[HSE06@PBE] InGaSe2 (P3m1), two-dimensional structure, 1 layer thick (remark: doubtful): CBM depth below vacuum = 3.91 eV